r2SCAN gives cleavage fracture along a (111) sheet of B_i defects in cubic Al in Fm-3m (3.63 B per nm² or 1 per 4 primitive cells of the plane, neutral cell, cut between atomic planes 2.30 Å apart) (remark: not checked against measurements) a change in relaxed cleavage energy per boron atom (energy of segregation from the crystal to the cleaved surface, negative means embrittlement) of -0.11 eV, a relative shift of the relaxed separation work from the pure-crystal value of -3.3 % and a relaxed work of separation W_sep (both surfaces combined) of 1.827 J/m².